Computed values

PBE0-D3(BJ) on r2SCAN+rVV10 geometries run on non-crystalline HfSiO4, reaction Hf-O + CH3OH → Hf-OCH3 + H-O of one molecule with one Hf-O bond, single typical site: bond length 2.02 Å, Hf under attack with 6 O neighbors, departing O with 3 Hf neighbors and angles to the bond of 113° and 147° (remark: barely checked against measurements; a learned potential made the glass; other bonds change too; probably about 0.2 eV too low, to judge by coupled cluster on molecules; the search is unsure in glasses with a metal; the attacked bond doesn't fully break) finished: barrier height ΔE‡ relative to the infinitely separated molecule and glass = 0.97 eV